Calculated properties

r²SCAN+rVV10 predicts that RuAl (111) [Pm-3m] grown on KI (100) [Fm-3m], fit 2 has a shortest interatomic distance across the interface of 2.78 angstrom and an interfacial dipole shift of 1.91 eV.
r²SCAN+rVV10 gives I41md NbAs(101) on F-43m GaSb(110) a shortest interatomic distance across the interface of 2.56 angstrom and an interfacial dipole shift of 0.329 eV.